DFT results

InGaAs2 in Pmc21, neutral As-on-Ga antisite, 32-atom cell, from the pure elements; DFT-PBEsol; formation energy 1.81 eV
Hf5Sn4 in P63/mcm, #193, neutral tin-on-hafnium antisite defect (14-fold site), hafnium-rich, 36 atoms/cell; r2SCAN+SOC (remark: doubtful: it includes the strain energy of another functional's geometry); formation energy 2.98 eV
RaAlO6I in P312, #149, neutral aluminum self-interstitial, relative to the pure elements, supercell of 27 atoms; DFT-r2SCAN (remark: doubtful: the cell's symmetry or starting geometry may have kept it from a lower structure); formation energy 3.07 eV
KInTe2 in I4/mcm, #140, neutral vacant potassium site, relative to the pure elements, supercell of 32 atoms; DFT-HSE06 (remark: doubtful: it includes the strain energy of another functional's geometry); formation energy 3.05 eV
ordered Zr0.875Ti0.125N in P4/mmm, #123, neutral vacant nitrogen site (site 3 of 4), relative to the pure elements, supercell of 32 atoms; DFT-PBEsol; formation energy 3.13 eV
La2Pt3Zn4In in P-4m2, #115, neutral lanthanum self-interstitial, relative to the pure elements, supercell of 30 atoms; DFT-HSE06 (remark: doubtful: it includes the strain energy of another functional's geometry); formation energy 3.34 eV
Ir2CoAl4 in R-3m, #166, neutral aluminum self-interstitial, relative to the pure elements, supercell of 28 atoms; DFT-r2SCAN; formation energy -0.37 eV
SrCu2Se2 in P-3m1, #164, neutral vacant strontium site, relative to the pure elements, supercell of 45 atoms; MACE-MPA-0+D3(BJ) (machine-learned potential); formation energy 3.61 eV
Pb3SnS3Se in Cm, #8, neutral vacant lead site (site 6 of 6), relative to the pure elements, supercell of 48 atoms; optB88-vdW; formation energy 2.13 eV
RhAsP in P1, neutral Rh-on-P antisite (site 2 of 2), 36-atom cell, from the pure elements; DFT-r2SCAN; formation energy 2.36 eV
YAg5 in F-43m, #216, neutral silver-on-yttrium antisite defect, silver-rich, 24 atoms/cell; DFT-r2SCAN; formation energy 1.06 eV
Sc3Hf3MnBi2 in P-62m, #189, neutral vacant hafnium site, relative to the pure elements, supercell of 27 atoms; PET-OMat-S (machine-learned potential); formation energy 1.96 eV
ZnVAlO4 in Imma, neutral V-on-Zn antisite, 28-atom cell, from the pure elements; DFT-PBEsol; formation energy 0.12 eV
Co4NiCu in P-6, #174, neutral vacant copper site, relative to the pure elements, supercell of 36 atoms; r2SCAN+rVV10; formation energy 1.46 eV
Sc2Pt4AlSi3 in P-4m2, #115, neutral scandium self-interstitial, relative to the pure elements, supercell of 40 atoms; PET-OMat-S (machine-learned potential); formation energy 2.19 eV
ordered Ga0.75Al0.25Sb in Pm, #6, neutral vacant antimony site (site 4 of 4), relative to the pure elements, supercell of 32 atoms; DFT-HSE06 (remark: doubtful: it includes the strain energy of another functional's geometry); formation energy 3.78 eV
In3GaAl2Sb6 in P2, #3, neutral vacant indium site (site 2 of 2), relative to the pure elements, supercell of 24 atoms; PET-OMAD-S (machine-learned potential); formation energy 2.21 eV
AlB2-type thorium disilicide, neutral vacant silicon site, silicon-rich, 24 atoms/cell; DFT-r2SCAN; formation energy 0.26 eV
O3-lithium titanium disulfide, neutral lithium-on-titanium antisite defect, relative to the pure elements, supercell of 52 atoms; SevenNet-0 (machine-learned potential); formation energy 0.92 eV
PbSn2HgTe4 in P2/m, #10, neutral lead-on-mercury antisite defect, relative to the pure elements, supercell of 32 atoms; DFT-r2SCAN; formation energy -0.90 eV
WMo3STe7 in Cm, neutral Te vacancy (site 1 of 7), 24-atom cell, from the pure elements; PET-OMat-S (machine-learned potential) (remark: doubtful: it includes the strain energy of another functional's geometry); formation energy 2.58 eV
GaAl5N6 in P3m1, #156, neutral aluminum-on-gallium antisite defect, relative to the pure elements, supercell of 48 atoms; DFT-PBEsol; formation energy -1.83 eV
CuGa4AlO8 in F-43m, #216, neutral aluminum-on-gallium antisite defect, relative to the pure elements, supercell of 28 atoms; DFT-HSE06 (remark: doubtful: it includes the strain energy of another functional's geometry); formation energy -2.97 eV
pyrochlore mercury pyroantimonate, neutral vacant antimony site, relative to the pure elements, supercell of 44 atoms; DFT-PBEsol (remark: doubtful: a missing or small moment may come from starting with too little spin, or none); formation energy 11.94 eV